At the DFT (LDA) level, S-site Te (Te_S) in Rb2S4Zn3 [Ibam, #72] (1 out of 16) (remark: doubtful: it includes the strain energy of another functional's geometry) shows a substitution energy of 1.24 eV.